DFT results

## VCu₃ [Pmmn, No. 59]
PET-OMat-S (machine-learned potential) results
volume: 12 Å³ per atom

## ordered In₀.₅Ga₁.₅NAs [R3m, No. 160], at 4 GPa
BEEF-vdW results
remark: doubtful: the cell's symmetry or starting geometry may have kept it from a lower structure
volume: 18 Å³ per atom

## Ag₇Zn₃ [C2/m, No. 12], -1% biaxial strain in the (001) plane
PET-OMAD-S (machine-learned potential) results
volume: 16 Å³ per atom

## ordered Hf₀.₅Ti₀.₅RuN [Pm, No. 6]
SevenNet-l3i5 (machine-learned potential) results
volume: 12 Å³ per atom